DFT results

Calculations on an O atom (bonded to 1 In and 2 Ga at 1.86 to 2.19 Å) (the lower in coupling of 2 such) in amorphous In-Ga-Zn oxide (In:Ga:Zn = 2:1:1) (defect-free, quenched sample 6) with r²SCAN with semicore states (remark: such values missed their lab check; a learned potential made the glass) yield a ¹⁷O QCC (C_Q) of 3.92 MHz.